DFT results

At the ωB97M-V/SMD//B3LYP-D4 level, the first transition state in the aqueous oxidation of the Si-Si bond of Si(OH)F-Si on an edge of a ten-atom cage cut from silicon and capped with H, as on a (100) face (a cluster model of silicon) by H2O2 with F⁻ (3 further explicit waters, etchant at 1 mol/L, its parts already together, multistep oxidation; at this point: Si-O forms and 2 H transfers) shows a Si-Si Wiberg bond order (bond to the leaving group) of 0.87, an intrinsic atomic orbital charge on the central Si of 1.17 e, an intrinsic atomic orbital charge on the leaving Si of -0.04 e and a Si-O Wiberg bond order (forming bond) of 0.38. At the HSE06 hybrid DFT level, interstitial H near the interface of orthorhombic Hf0.5Zr0.5O2(100) on amorphous Al2O3 (0.2 Å into the orthorhombic Hf0.5Zr0.5O2 from interface 2, bonded to 1 O at charge +1, bonded to 1 Al at charge -1) (remark: one site in one model; a metastable level; the H stays a proton, with its electrons on the stack's own atoms; its depth differs with its charge; this method missed its lab check) shows a transition level above valence band of orthorhombic Hf0.5Zr0.5O2 (0/-1) of 2.50 eV, a transition level below conduction band of orthorhombic Hf0.5Zr0.5O2 (0/-1) of 3.06 eV, a transition level above valence band of amorphous Al2O3 (0/-1) of 2.02 eV and a transition level below conduction band of amorphous Al2O3 (0/-1) of 3.42 eV. According to HISS, an O vacancy near the interface of amorphous SiO2 on β-Ga2O3(-201) (5.8 Å into the amorphous SiO2 from interface 2, at a site bonded to 2 Si, Fermi level at the VBM of β-Ga2O3, against O2 molecules) (remark: one site in one model; not converged with the cell's size; not checked against measurements) has a formation energy (charge +2) of -0.52 eV and a formation energy (charge +1) of 3.72 eV. At the HISS level, the Si self-interstitial in 3C-SiC [#216] (net spin moment: 0 μB for charge +4, 1 μB for charge +3) shows a mass-weighted displacement ΔQ between the charge states (+4/+3) of 0.35 amu^½ Å and a largest displacement of an atom between the charge states (+4/+3) of 0.02 Å. At the PBEsol ΔSCF on r2SCAN+rVV10 geometries level, an N atom (bonded to 2 H and C, and to Al of the surface) of intact adsorbed MeNH2 on clean (0001) face of Al₂O₃ in the alpha phase (surface coverage 0.73 nm⁻²) (remark: not checked against measurements) shows a core-level N 1s binding-energy shift (relative to N bonded to 2 H and C in gaseous MeNH2) of 1.63 eV. According to r2SCAN on r2SCAN+rVV10 geometries, an O atom (in C6H15O3Si; bonded to C and Si, and to Hf of the surface; O-C 1.45 Å, O-Si 1.63 Å, O-surface Hf 2.68 Å) of reacted Si(OEt)4 (split into C6H15O3Si (on Hf and O) and C2H5O (on Hf)) on bare, unpassivated (001) surface of the monoclinic polymorph of HfO₂ (surface coverage 0.95 nm⁻²) (remark: the surface is metastable, as it has a lower form; other products may be lower) has a Bader charge of O (ground state) of -1.41 e, a Bader charge of O (with the core hole, counting its charge) of -0.81 e and an adsorbate's gain of Bader electrons with the core hole (which overstates the charge transfer) of 0.14. At the rev-vdW-DF2 level, the adjacent Fe_Mo–O_S complex in free-standing monolayer 2H-MoS₂ (remark: its spin or shape changed in this method; such values missed their lab check) shows a transition level above valence band (+1/0) of 0.51 eV, a transition level below conduction band (+1/0) of 1.22 eV, a transition level relative to the vacuum level (+1/0) of -5.65 eV, a transition level above valence band (0/-1) of 1.35 eV, a transition level below conduction band (0/-1) of 0.38 eV and a transition level relative to the vacuum level (0/-1) of -4.81 eV. According to HSE06 hybrid DFT, interstitial H in amorphous Ga-Zn-O with an Ga/Zn atomic ratio of 1/2 (156-atom model no. 3, EF = E_CBM, chemical potential from ½H₂) (remark: a learned potential made the glass; the activation energy is too high, to judge by measurements) has a lowest formation energy plus long-range migration barrier (charge +1) of 0.65 eV.